First-principles data

reaction Rh(C2H4)(Cp)* → Rh(C2H4)* + (Cp)* on Rh(111) by harmonic transition-state theory on r²SCAN+rVV10//rev-vdW-DF2 (remark: the same calculation in rev-vdW-DF2 missed its lab check on barriers; an adsorbate's ring lies on the surface, and has nearly left its metal; DFT didn't follow the whole path; the slab's lower magnetic state isn't used) → log10 of the forward rate constant in s⁻¹ (200 °C) 11.9, log10 of the forward rate constant in s⁻¹ (300 °C) 12.1, log10 of the forward rate constant in s⁻¹ (400 °C) 12.2
dissociation of adsorbed COOH into adsorbed COH and O on Ir(100) by harmonic transition-state theory on r²SCAN+rVV10//rev-vdW-DF2 (remark: the same calculation in rev-vdW-DF2 missed its lab check on barriers) → log10 of the forward rate constant in s⁻¹ (200 °C) 4.1, log10 of the forward rate constant in s⁻¹ (300 °C) 5.6, log10 of the forward rate constant in s⁻¹ (400 °C) 6.6, log10 of the backward rate constant in s⁻¹ (300 °C, per site at unit coverages) 6.0
the reaction Ru(CH3CH)Cp(CO)2* → RuCp(CO)2* + CH3CH* on Ru(10-11) by harmonic transition-state theory on r²SCAN+rVV10//rev-vdW-DF2 (remark: the same calculation in rev-vdW-DF2 missed its lab check on barriers; an adsorbate's ring lies on the surface, and has nearly left its metal; a lower path, on which other bonds change too, may exist) → log10 of the forward rate constant in s⁻¹ (200 °C) 11.2, log10 of the forward rate constant in s⁻¹ (300 °C) 11.6, log10 of the forward rate constant in s⁻¹ (400 °C) 11.9